Calculations on the band of the bend of CH bonded to two C and Ru (mixed with the C-C stretch of CH bonded to two C and Ru; the highest in wavenumber of 5 such; 2 modes per cell) at the reacting site after the step O-H* + RuCp2 → O-Ru(C5H5)* + CpH on low-cristobalite SiO2(101) (single-silanol coverage: 4.9 nm⁻²) (1.6 nm² supercell) with DFT (PBEsol) (remark: such values missed their lab check in r2SCAN+rVV10; the product may have lower forms) yield an ω_harm (intensity-weighted mean) of 1378 cm-1.
With rev-vdW-DF2, we obtain for the band of the umbrella of SiH3 bonded to Si (one mode per cell) at the reacting site after the step Si2H6(g) → Si2H5* + H* (at two bonded surface atoms (bare Ge and bare Ge)) on otherwise H-covered Si(110) (1.3 nm² cell) (remark: the product may have lower forms) a harmonic vibrational frequency of 837 cm-1.